Ti3GeO8 in P2/m, no. 10, neutral oxygen vacancy (VO) / r2SCAN / change in net magnetic moment per vacancy: 0.00 Bohr magnetons
Ni4Ta2O9 in P-3c1, no. 165, neutral oxygen vacancy (VO) / r2SCAN / change in net magnetic moment per vacancy: 0.00 Bohr magnetons
Au8Ga in Immm, no. 71, neutral gallium vacancy (VGa) / r2SCAN / change in net magnetic moment per vacancy: 0.00 Bohr magnetons
Sc3Bi2Te in C2/m, no. 12, neutral tellurium vacancy (VTe) / r2SCAN+rVV10 / change in net magnetic moment per vacancy: 0.00 Bohr magnetons
Na2Ba2Mg15 in R-3m, no. 166, neutral magnesium vacancy (VMg) / r2SCAN+rVV10 / change in net magnetic moment per vacancy: 0.00 Bohr magnetons
chalcopyrite CuAlS2 in I-42d, neutral Cu vacancy / r2SCAN / change in net magnetic moment per vacancy: 0.00 Bohr magnetons
Tb3Pt4Si4 in Immm, neutral Tb vacancy / r2SCAN (remark: 4f moments left out) / change in net magnetic moment per vacancy: 0.00 Bohr magnetons
FeAl2O4 in Fd-3m, no. 227, neutral oxygen vacancy (VO) / r2SCAN / change in net magnetic moment per vacancy: 0.00 Bohr magnetons